Simulation summary

Within r2SCAN+U, Ba3Ce2O5F2 [I4/mmm] is found to have a volume of 20.1 Å³/atom.
AuGeTe [Pmn21] was studied in r2SCAN+rVV10, where its bulk modulus equals 38 GPa.
Within r2SCAN+U, CaMnTeO6 [P-31c] is found to have a mean Bader charge (Ca) of 1.69 e, a mean Bader charge (Mn) of 2.02 e, a mean Bader charge (Te) of 3.43 e and a mean Bader charge (O) of -1.19 e.
Within r²SCAN, CoCr2SeS3 [Imm2] is found to have an electrons per atom (filled shells, Co 3d) of 7.4, a band centre from the valence band top (filled shells, Co 3d) of -2.74 eV, an electrons per atom (filled shells, Cr 3d) of 4.7, a band centre from the valence band top (filled shells, Cr 3d) of -2.40 eV, an electrons per atom (filled shells, Se 4p) of 4.7 and a band centre from the valence band top (filled shells, Se 4p) of -3.11 eV.
Within r²SCAN, YbCdGe [P-62m] is found to have a field gradient Vzz (Cd) of -3.75 ×10²¹ V/m² and a field gradient's asymmetry (Cd) of 0.28.
MgHfCo2 [Fm-3m] was studied in r²SCAN, where its nearest neighbours (Hf–Co) equals 2.67 Å and its nearest neighbours (Mg–Co) equals 2.67 Å.
Zr4SnSi [P4/mcc] was studied in r²SCAN, where its plasma frequency equals 2.93 eV, its rms Fermi velocity equals 3.88 ×10⁵ m/s, its resistivity times mean free path equals 24.3 ×10⁻¹⁶ Ω m², its lowest plasma frequency equals 2.40 eV, its highest plasma frequency equals 3.77 eV and its resistivity times mean free path along best axis equals 15.9 ×10⁻¹⁶ Ω m².
CuSbTe [P213] was studied in r²SCAN, where its volume equals 23.4 Å³/atom.
Rb2LiCeI6 [Fm-3m] was studied in r2SCAN+U, where its nearest neighbours (Li–I) equals 2.96 Å, its nearest neighbours (Ce–I) equals 3.11 Å and its nearest neighbours (Rb–I) equals 4.29 Å.
Within r²SCAN, Mg5CuZn4 [P4/mmm] is found to have an interband ε2 (3 eV) of 5.6 and an interband ε2 (5 eV) of 1.7.
Rb2TiW3O12 [C2] was studied in r²SCAN, where its hole mass (at 11° from a) equals 1.8 m_e, its hole mass (along b) equals 6.2 m_e and its hole mass (at 11° from the normal to the ab plane) equals 7.2 m_e.
Within r2SCAN shifted to the HSE06 gap, CsSb(SO4)2 [P212121] is found to have a refractive index at long wavelengths of 1.71, an electronic permittivity of 2.92, a refractive index at 589 nm of 1.73, a birefringence at long wavelengths of 0.045, a birefringence at 589 nm of 0.051 and a Abbe number of 44.
Cr3O8 [Pnnm] was studied in r2SCAN+U, where its electrons per atom (filled shells, Cr 3d) equals 3.9, its band centre from the valence band top (filled shells, Cr 3d) equals -4.08 eV, its electrons per atom (filled shells, O 2p) equals 4.6 and its band centre from the valence band top (filled shells, O 2p) equals -3.00 eV.
FrK2Au3Sb2 [R-3m] was studied in r2SCAN+rVV10, where its mean Bader basin volume (Fr) equals 42.2 Å³, its mean Bader basin volume (K) equals 21.7 Å³, its mean Bader basin volume (Au) equals 29.5 Å³ and its mean Bader basin volume (Sb) equals 39.4 Å³.
Within r²SCAN, CaLaGa2 [Amm2] is found to have a shear modulus of 28.6 GPa, a Young's modulus of 71.4 GPa, a Poisson ratio of 0.25, a density of 4.85 g/cm³, a hydrostatic bulk modulus of 47.1 GPa and a universal anisotropy index of 0.52.
Within r²SCAN, Y5As4Se [Immm] (remark: metallic, and in good metals electrons carry most of the heat) is found to have a bulk over shear modulus of 1.44, a longitudinal sound speed of 5.34 km/s, a transverse sound speed of 3.21 km/s, a mean sound speed of 3.55 km/s, a Debye temperature of 363 K and a minimum lattice thermal conductivity of 0.77 W/(m K).